Task: estimate the PBE+D3(BJ) result for an antimony-for-selenium substitution in WNbS$_{2}$Se$_{2}$ (space group #187) (1 out of 8) (remark: doubtful).
Answer: electronic density of states near the Fermi level (within about 0.4 eV) 0.518 states/eV per atom